## ZrTa3AlSn (Aem2), 1:1 superlattice
LAK results
DOS near EF (about ±0.4 eV): 0.569 states/eV per atom

## Sr2HgSn (P4/mmm)
AM05 results
DOS near EF (about ±0.4 eV): 0.486 states/eV per atom

## Cr2CN (C2/m), 2 + 2 superlattice
LDA results
DOS near EF (about ±0.4 eV): 0.543 states/eV per atom

## Mg2Cd4AlGa (Amm2), 1:1 superlattice
AM05 results
remark: doubtful: the cells may differ in a second way, such as a distortion that only some of them made, so their differences needn't come from the stated change
DOS near EF (about ±0.4 eV): 0.310 states/eV per atom

## TaVIr2 (P4/mmm), 4:4 superlattice
r2SCAN results
DOS near EF (about ±0.4 eV): 0.901 states/eV per atom

## SrMgNiPdSi2 (P2/m), 1 + 1 superlattice
LAK results
DOS near EF (about ±0.4 eV): 0.413 states/eV per atom

## VWC2 (Imm2)
r2SCAN results
DOS near EF (about ±0.4 eV): 0.643 states/eV per atom

## LaAg2Al2 (I4/mmm)
LDA results
DOS near EF (about ±0.4 eV): 0.647 states/eV per atom

## In2Al2N3P (R3m)
MGGAC results
DOS near EF (about ±0.4 eV): 0.138 states/eV per atom

## MnVRh2 (P4/mmm), 1:1 superlattice
LDA results
remark: not the ground state
DOS near EF (about ±0.4 eV): 1.328 states/eV per atom
spin polarization near EF: 6.44 %
maximum spin magnetic moment on a single atom: 2.646 μ_B

## Ti2Ni3 (I4/mmm)
HSEsol results
DOS near EF (about ±0.4 eV): 0.453 states/eV per atom

## NbAg (Cmme)
vdW-DF2 results
DOS near EF (about ±0.4 eV): 0.689 states/eV per atom

## V10PtRh (Pmmm), 1:1 superlattice
LDA results
DOS near EF (about ±0.4 eV): 0.885 states/eV per atom

## TaNb2WGa2 (P4mm), 1:1 superlattice
r2SCAN results
DOS near EF (about ±0.4 eV): 0.617 states/eV per atom

## ZrNbVMn (Pmma), 2:2 superlattice
BEEF-vdW results
DOS near EF (about ±0.4 eV): 1.054 states/eV per atom

## LaNiSnN (P4/nmm)
PBEsol results
DOS near EF (about ±0.4 eV): 0.411 states/eV per atom
highest phonon frequency at q = 0 for the cell used in the calculation: 525.2 cm^-1

## TiNb2Cd (P42/mmc)
r2SCAN results
DOS near EF (about ±0.4 eV): 1.182 states/eV per atom

## CaIrPtSi2 (P4/nmm)
optB86b-vdW results
DOS near EF (about ±0.4 eV): 0.368 states/eV per atom

## NbSeS (R3m), 2:2 superlattice
r2SCAN+D3(BJ) results
DOS near EF (about ±0.4 eV): 0.702 states/eV per atom
VRH shear modulus G: 28.36 GPa
Young's modulus (Voigt–Reuss–Hill average): 71.53 GPa
elastic constant C11: 170.3 GPa
elastic constant C12: 59.96 GPa
elastic constant C13: 8.93 GPa

## Ti3Sn (Pm-3m)
LDA results
DOS near EF (about ±0.4 eV): 1.535 states/eV per atom

## Ni4AlGaSi2Ge4 (P1), 1 + 1 superlattice
HSE06 results
DOS near EF (about ±0.4 eV): 0.187 states/eV per atom

## SnTe2 (P-3m1)
rev-vdW-DF2 results
DOS near EF (about ±0.4 eV): 0.596 states/eV per atom

## La2Au2AlInGa4 (Pmm2), 1:1 superlattice
r2SCAN+SOC results
DOS near EF (about ±0.4 eV): 0.278 states/eV per atom

## CrB-type YGe
vdW-DF-C09 results
DOS near EF (about ±0.4 eV): 0.525 states/eV per atom